DFT results

Q: What does PBEsol on r2SCAN+rVV10 geometries give for a free-standing Hf0.5Zr0.5O2 slab (parent phase: antipolar orthorhombic Pbca, orientation: (100), cation layers: 6) (indexed on a 10.0 × 5.2 × 5.1 Å cell, Hf and Zr in alternate planes, with 1 HCl taken up on each face per 27 Å² cell) (remark: not checked against measurements; sensitive to the arrangement of H)?
A: The unsigned vacuum potential jump ΔV_vac between opposite faces is 0.00 eV.